{"compound": "ScMn2Ga4", "space_group": "I4/mmm", "method": "HSE06 hybrid DFT", "remark": "doubtful", "volume [Å³ per atom]": 16.8}
{"compound": "Co3GeSi", "space_group": "Cmcm, #63", "system": "spins ferromagnetic", "method": "DFT (PBEsol)", "volume [Å³ per atom]": 11.6}